Calculated properties

Cd_Li (site 1 of 3) in lithium platinate (C2/m) (1 in every 12 substituted) was studied in DFT-r2SCAN, where its substitution energy equals 3.73 eV.
Sr substituting for K (next to 3 Bi and 6 K) in RbK2Bi (P-6m2) (1 in 12) was studied in SevenNet-l3i5 (machine-learned potential), where its substitution energy equals -0.52 eV.